{"formula": "tantalum cobalt germanide (TaCoGe)", "sg": "Pnma", "case": "(001) facet, outermost layer Co, subsurface Ge", "xc": "DFT (r2SCAN)", "specific surface energy [J/m2]": 2.6}